r2SCAN+rVV10 on rescaled r2SCAN geometries predicts that interstitial Cl (Cl_i) in tantalum nitride TaN [P-6m2] (most stable site, Cl takes a site of N and pushes that atom out, Cl next to 6 Ta and 4 N, host N displaced off the lattice sites, Cl taken from HCl with release of H2) (remark: not checked against measurements; the small cell strains the interstitial, raising its energy) has a solution energy (without zero-point energy) of 10.01 eV and a solution energy (with zero-point energy from r2SCAN) of 10.04 eV.